At the r2SCAN+rVV10 level, the reaction Si-Si + H2S → Si-SH + H-Si of one molecule with one Si-Si bond in hydrogenated amorphous silicon, with 10% H (modelled as H12Si108) (at one 2.29 Å bond picked as typical, with the attacked Si bonded to 1 H and 3 Si, and the leaving Si to 4 Si at angles of 103°, 113° and 123° to the bond) (remark: a learned potential made the glass) shows a calculated gamma-point energy gap of the simulation cell before exposure to the molecule of 1.17 eV and a calculated E$_{g}$(Γ) of the cell in the reactant complex of 1.17 eV. According to optB88-vdW on rev-vdW-DF2 geometries, an ordered monolayer of the carboxylic acid C13H10O2 (R-COOH → RCOO* + H*, R = biphenyl-4-yl, H* on a surface anion) on unmodified ZrO$_{2}$($\bar{1}$11) in the monoclinic phase (coverage 4.51 molecules nm⁻², 2 per surface cell) (remark: not checked against measurements) has a monolayer formation energy per molecule from the uncoated substrate and the vapor (negative values favorable) of -2.94 eV. At the r2SCAN level, decohesion at a (10$\bar{1}$0) layer of platinum atoms substituting for tantalum in tantalum mononitride (space group P$\bar{6}$m2) (WC prototype, Pt coverage 2.95 nm⁻², i.e. 1 Pt per 4 primitive in-plane cells, charge-neutral supercell, cut through an interplanar gap of 1.70 Å, one face N-terminated and the other Ta-terminated) (remark: r2SCAN probably overstates the clean faces' magnetism) shows an energy per unit area to pull the two half-crystals rigidly apart by 0.25 Å of 0.515 J m⁻², an energy per unit area to pull the two half-crystals rigidly apart by 0.45 Å of 1.302 J m⁻², an energy per unit area to pull the two half-crystals rigidly apart by 0.65 Å of 2.130 J m⁻², an energy per unit area to pull the two half-crystals rigidly apart by 0.9 Å of 3.024 J m⁻², an energy per unit area to pull the two half-crystals rigidly apart by 1.4 Å of 4.014 J m⁻² and an energy per unit area to pull the two half-crystals rigidly apart by 2.2 Å of 4.401 J m⁻². At the harmonic transition-state theory on r2SCAN+rVV10//rev-vdW-DF2 level, the reaction SiH3N(CH3)2* → N(CH3)2* + SiH3* on Si-terminated PtSi(011) (axes b < a < c) precovered with 15.8 Si per nm² (1.58 nm² cell) (remark: the same calculation in rev-vdW-DF2 missed its lab check on clean surfaces' barriers; the surface itself rearranges; the search may have missed a lower arrangement of the layer; DFT didn't follow the whole path; may be too fast, as any rise to the separated fragments isn't counted) shows a log10(k$_{f}$/s⁻¹) at 200 °C of 9.7, a log10(k$_{f}$/s⁻¹) at 300 °C of 10.1, a log10(k$_{f}$/s⁻¹) at 400 °C of 10.4 and a log10 of the probability of reaction per surface impingement from the gas at 300 °C of 0.0. According to HSE06 on r2SCAN geometries, an O atom (bonded to 4 Zn; 2.96 Å from the defect) at an O vacancy holding one H (charge -1; as H on metal; the missing O was bonded to 1 Ga and 3 Zn; nearest metals Ga at 1.7 Å, Zn at 1.9 Å, Zn at 2.1 Å, Zn at 2.3 Å and Ga at 3.5 Å) in a-Ga-Zn-O (cation ratio Ga:Zn = 1:2) (remark: such values missed their lab check; a learned potential made the glass; metals trap two of the electrons, and in HSE06 such forms are almost never as stable as charge +1) has a C_Q(¹⁷O) of -1.04 MHz. At the r2SCAN level, a Zn atom (bonded to 4 O; 3.96 Å from the defect) at an O vacancy with one H 2.2 Å away (charge -1; as H on metal; the missing O was bonded to 1 In and 2 Ga; the metals nearest to the vacant site are Ga at 1.0 Å, Ga at 1.8 Å, In at 2.7 Å, In at 3.0 Å and Zn at 3.4 Å) in a-In–Ga–Zn–O with cation ratio In:Ga:Zn = 2:1:1 (remark: such values missed their lab check; a learned potential made the glass; metals trap two of the electrons, and in HSE06 such forms are almost never as stable as charge +1; the sign means little, as η is near 1) shows an electric quadrupole interaction constant C_Q(⁶⁷Zn) of -19.7 MHz and an EFG asymmetry parameter η of 0.94. At the HSE06 level, the Sr$_{La}$–Al$_{La}$ complex in hexagonal lanthanum(III) oxide (charge 0, spin 1/2, about C1 symmetry, nucleus: O with 1 Al at 1.79 Å and 3 La at 2.49 to 3.24 Å, 2.74 Å from the atom with the most spin) (remark: a lower, rearranged state exists) shows a local p-channel spin population (PAW-sphere projection) of 0.099 electrons. According to harmonic transition-state theory on RPBE//rev-vdW-DF2, the reaction Mo(C6H6)2* → Mo(cyclo[CCHCHCHCHCH])(C6H6)* + H* on Si-terminated tetragonal MoSi2(112) precovered with 3.6 N(CH3)2 per nm² (1.65 nm² cell) (remark: the surface itself rearranges; may be too fast, as any rise to the separated fragments isn't counted; the reactant is unbound in this method, so this means little) has a log10(k$_{f}$/s⁻¹) at 200 °C of -17.1, a log10(k$_{f}$/s⁻¹) at 300 °C of -12.0 and a log10(k$_{f}$/s⁻¹) at 400 °C of -8.5.